Crystal	Symmetry	Theory	Result
HgCd3S3Se	Amm2	Stillinger-Weber (force field)	arithmetic mean of the Voigt and Reuss shear moduli 34.13 GPa; VRH-averaged elastic modulus E 86.24 GPa; Poisson's ratio (Voigt–Reuss–Hill average) 0.263; longitudinal wave velocity of the polycrystalline aggregate 4.286 km/s; speed of sound (shear waves, polycrystal) 2.429 km/s; Debye temperature derived from elastic moduli 272.9 K
Zn2Cd2SeTe3	C2	Stillinger-Weber (force field)	arithmetic mean of the Voigt and Reuss shear moduli 23.25 GPa; VRH-averaged elastic modulus E 60.86 GPa; Poisson's ratio (Voigt–Reuss–Hill average) 0.309; longitudinal wave velocity of the polycrystalline aggregate 3.820 km/s; speed of sound (shear waves, polycrystal) 2.009 km/s; Debye temperature derived from elastic moduli 216.6 K
KCdSb	P4/nmm	DFT-PBEsol	arithmetic mean of the Voigt and Reuss shear moduli 13.14 GPa; VRH-averaged elastic modulus E 33.51 GPa; stiffness matrix element C11 53.37 GPa; stiffness matrix element C12 12.49 GPa; stiffness matrix element C13 14.48 GPa; stiffness matrix element C33 36.35 GPa
IrPTe	P2_13	PET-OMAD-S (machine-learned potential)	arithmetic mean of the Voigt and Reuss shear moduli 97.19 GPa; VRH-averaged elastic modulus E 242.5 GPa; stiffness matrix element C11 321.0 GPa; stiffness matrix element C12 79.72 GPa; stiffness matrix element C44 84.08 GPa; Poisson's ratio (Voigt–Reuss–Hill average) 0.248